First-principles data

| compound | space group | theory | static dielectric constant |
|---|---|---|---|
| MgSe | P63/mmc | HSEsol | 14.0 |